Simulation summary

compound & case & functional & remark & (+1/0) charge transition level above the VBM of amorphous InGaZn$_{4}$O$_{7}$ [eV] \\
\hline
an O vacancy near the interface of amorphous Al2O3 on amorphous InGaZn4O7 & 6.4 Å into the amorphous InGaZn4O7 from interface 1, at a site bonded to 1 Ga + 1 In + 2 Zn & r²SCAN & one site in one model; a metastable level in HSE06; the glass itself may hold the carrier; the same calculation in HSE06 missed its lab check & 0.97 \\
oxygen vacancy near the a-HfO$_{2}$/a-InGaZn$_{4}$O$_{7}$ interface & 2.7 Å into the amorphous InGaZn4O7 from interface 1, at a site bonded to 1 Ga + 3 Zn & TASK & one site in one model; a metastable level in HSE06; the glass itself may hold the carrier; the same calculation in HSE06 missed its lab check & 1.30 \\